DFT results

optB86b-vdW on r2SCAN geometries run on Ta4N3 (space group No. 139), Mg substitutional on Ta, vacancy-ordered rock-salt structure, the lowest of the inequivalent sites (remark: not checked against measurements) finished: solution energy of Mg relative to bulk Mg and bulk Ta = -0.05 eV
PBEsol on r2SCAN geometries run on WC (tungsten monocarbide) (space group No. 187), Ti substitutional on W, rich limits set by the pure elements or spontaneous vacancies, ignoring other compounds (remark: not checked against measurements; may not be converged with the cell's size) finished: heat of solution of bulk titanium at the W-rich limit = 0.16 eV, heat of solution of bulk titanium at the C-rich limit = -0.33 eV
r2SCAN run on RuSi (ruthenium monosilicide) (space group No. 221), bound Br–vacancy pair, with the vacancy on the Si site,, Br next to 8 Ru and 6 Si, including the vacancy's formation, Br taken from HBr with release of H2, removed Si referred to the pure element (remark: not checked against measurements) finished: solution energy E_sol excluding zero-point energy = 5.86 eV, solution energy E_sol including zero-point energy = 5.86 eV
r2SCAN run on Ti2CN (space group No. 141), bound B–vacancy pair, with the vacancy on the N site,, B next to 6 Ti, one C atom moved from its own site to a site of N, including the vacancy's formation, B taken from B2H6 with release of H2, removed N referred to the pure element (remark: not checked against measurements) finished: solution energy E_sol excluding zero-point energy = 3.04 eV, solution energy E_sol including zero-point energy = 2.72 eV
r2SCAN run on Nb2N (niobium subnitride) (space group No. 162), Mn substitutional on Nb, rich limits set by the pure elements or spontaneous vacancies, ignoring other compounds (remark: not checked against measurements) finished: heat of solution of bulk manganese at the Nb-rich limit = 1.30 eV, heat of solution of bulk manganese at the N-rich limit = -0.28 eV
PBEsol on r2SCAN geometries run on interstitial Pd in amorphous Ti38B25N37, relaxed from the largest voids, mean over sites (remark: not checked against measurements; a learned potential made the glass) finished: heat of solution relative to bulk Pd = 0.48 eV
RPBE on rescaled r2SCAN geometries run on TiAlN2 (space group No. 141), bound Br–vacancy pair, with the vacancy on the Ti site,, Br next to 6 N and 3 Ti and 1 Al, one Al atom moved from its own site to a site of Ti, including the vacancy's formation, Br taken from HBr with release of H2, removed Ti referred to the pure element (remark: not checked against measurements) finished: solution energy E_sol excluding zero-point energy = 10.13 eV, heat of solution with the ZPE correction calculated in r2SCAN = 10.15 eV
PBEsol on r2SCAN geometries run on IrSi (iridium monosilicide) (space group No. 62), Sb interstitial (remark: not checked against measurements; it pushes an atom of Si off its site) finished: dissolution energy of Sb, referenced to bulk Sb = 3.10 eV
optB86b-vdW on r2SCAN geometries run on Ti2AlN (space group P63/mmc), Be on Al's site (remark: not checked against measurements) finished: solution energy of Be relative to bulk Be and bulk Al = 1.24 eV
optB86b-vdW on r2SCAN geometries run on TiTaN2 (space group I41/amd), interstitial Fe, an ordered alloy (remark: not checked against measurements) finished: dissolution energy of Fe, referenced to bulk Fe = 5.55 eV
r2SCAN run on interstitial Ru in amorphous La2Hf2O7, charge +3, Fermi level at mid-gap, mean over cells' lowest sites (remark: not checked against measurements; a learned potential made the glass; the glass settled further in some cells) finished: heat of solution relative to bulk Ru = 3.34 eV, formation energy with μ_Ru set to the energy of an isolated Ru atom = -2.93 eV
PBE0-D3(BJ) on r2SCAN+rVV10 geometries run on amorphous MgSiO3, one Ne atom, at one cell's lowest site, centred 2.33 Å from the nearest atom of the undisturbed glass, closest contact Ne to O 2.54 Å (remark: not checked against measurements; a learned potential made the glass) finished: incorporation energy E_inc (free-gas reference, negative means bound) = 0.22 eV
optB86b-vdW on r2SCAN geometries run on NbN (niobium(III) nitride) (space group No. 187), Cd interstitial (remark: not checked against measurements; a structure wasn't relaxed in its final electronic state; a lower, disordered structure isn't counted; it pushes an atom of Nb off its site) finished: dissolution energy of Cd, referenced to bulk Cd = 13.74 eV
PBE0-D3(BJ) on r2SCAN+rVV10 geometries run on GeSe2 in the amorphous state, one Cl2 molecule, at one cell's lowest site, centred 3.14 Å from the nearest atom of the undisturbed glass, closest contact Cl to Se 2.93 Å (remark: not checked against measurements; a learned potential made the glass; for the intact gas, which may also react with the glass) finished: incorporation energy E_inc (free-gas reference, negative means bound) = -0.56 eV
r2SCAN run on MoC (molybdenum monocarbide) (space group No. 187), Si substitutional on Mo (remark: not checked against measurements) finished: solution energy of Si relative to bulk Si and bulk Mo = 4.13 eV
PBEsol on r2SCAN geometries run on an extra Tl atom in amorphous Al2O3, charge +1, Fermi level at mid-gap, mean over cells' lowest sites (remark: not checked against measurements; a learned potential made the glass; the glass settled further in some cells) finished: heat of solution relative to bulk Tl = 0.77 eV, formation energy with μ_Tl set to the energy of an isolated Tl atom = -1.62 eV
DD-PBE0 on r2SCAN geometries run on interstitial Ag in amorphous Al3O3N, charge +1, Fermi level at mid-gap, mean over cells' lowest sites (remark: not checked against measurements; a learned potential made the glass) finished: formation energy with μ_Ag set to the energy of an isolated Ag atom = -0.98 eV
PBEsol on r2SCAN geometries run on interstitial Pd in amorphous HfO2, charge +2, Fermi level at mid-gap, mean over cells' lowest sites (remark: not checked against measurements; a learned potential made the glass; the glass settled further in some cells) finished: heat of solution relative to bulk Pd = 2.38 eV, formation energy with μ_Pd set to the energy of an isolated Pd atom = -2.06 eV
r2SCAN on r2SCAN+rVV10 geometries run on amorphous SiO2 of ordinary density, built by bond switching, one HCl molecule, at one cell's lowest site, centred 3.19 Å from the nearest atom of the undisturbed glass, closest contact H to O 1.95 Å (remark: not checked against measurements; the glass is a bond-switching model) finished: incorporation energy E_inc (free-gas reference, negative means bound) = -0.20 eV
r2SCAN run on W2C (space group P-31m), Nb on W's site, rich limits set by the pure elements or spontaneous vacancies, ignoring other compounds (remark: not checked against measurements) finished: heat of solution of bulk niobium at the W-rich limit = -1.13 eV, heat of solution of bulk niobium at the C-rich limit = -1.18 eV
r2SCAN run on HfB2 (hafnium diboride) (space group No. 191), Sc substitutional on Hf (remark: not checked against measurements; may not be converged with the cell's size) finished: solution energy of Sc relative to bulk Sc and bulk Hf = -0.11 eV
RPBE on r2SCAN geometries run on MoN (molybdenum mononitride) (space group No. 62), Pd substitutional on Mo (remark: not checked against measurements; the perfect host can distort, which makes this less sure) finished: solution energy of Pd relative to bulk Pd and bulk Mo = 2.73 eV
optB86b-vdW on r2SCAN geometries run on PtAl2 (platinum dialuminide) (space group No. 225), Nb substitutional on Al, rich limits set by the pure elements or spontaneous vacancies, ignoring other compounds (remark: not checked against measurements) finished: heat of solution of bulk niobium at the Pt-rich limit = 0.21 eV, heat of solution of bulk niobium at the Al-rich limit = 1.54 eV
PBEsol on r2SCAN geometries run on AuAl2 (space group Fm-3m), Zr on Al's site (remark: not checked against measurements) finished: solution energy of Zr relative to bulk Zr and bulk Al = 0.68 eV
optB86b-vdW on r2SCAN geometries run on TaC (tantalum(IV) carbide) (space group No. 225), Os substitutional on C, rich limits set by the pure elements or spontaneous vacancies, ignoring other compounds (remark: not checked against measurements) finished: heat of solution of bulk osmium at the Ta-rich limit = 6.10 eV, heat of solution of bulk osmium at the C-rich limit = 6.69 eV
r2SCAN run on an extra Be atom in amorphous Ta50N32O18, relaxed from the largest voids, mean over sites (remark: not checked against measurements; a learned potential made the glass) finished: heat of solution relative to bulk Be = -0.86 eV
r2SCAN run on interstitial Co in amorphous Al3O3N, charge +2, Fermi level at mid-gap, mean over cells' lowest sites (remark: not checked against measurements; a learned potential made the glass; the glass settled further in some cells) finished: heat of solution relative to bulk Co = 2.31 eV, formation energy with μ_Co set to the energy of an isolated Co atom = -2.32 eV
RPBE on rescaled r2SCAN geometries run on IrAl (space group No. 221), bound Br–vacancy pair, with the vacancy on the Al site,, Br next to 8 Ir and 6 Al, including the vacancy's formation, Br taken from Br2 gas, removed Al referred to the pure element (remark: not checked against measurements; the real crystal is probably full of vacancies, unlike this ideal one) finished: solution energy E_sol excluding zero-point energy = 6.38 eV, heat of solution with the ZPE correction calculated in r2SCAN = 6.40 eV
RPBE on r2SCAN geometries run on NbSi2 (niobium disilicide) (space group No. 180), Zn substitutional on Si, rich limits set by the pure elements or spontaneous vacancies, ignoring other compounds (remark: not checked against measurements) finished: heat of solution of bulk zinc at the Nb-rich limit = 0.08 eV, heat of solution of bulk zinc at the Si-rich limit = 0.87 eV
RPBE on r2SCAN geometries run on Ni2Si (dinickel silicide) (space group No. 62), W substitutional on Ni, the lowest of the inequivalent sites (remark: not checked against measurements) finished: solution energy of W relative to bulk W and bulk Ni = 1.36 eV
r2SCAN run on Ta5N6 (space group No. 193), Cr interstitial (remark: not checked against measurements; the ideal crystal is unstable in this method) finished: dissolution energy of Cr, referenced to bulk Cr = 1.70 eV
r2SCAN run on Mo (space group Im-3m), La on Mo's site (remark: not checked against measurements) finished: dissolution energy of La, referenced to bulk La = 3.17 eV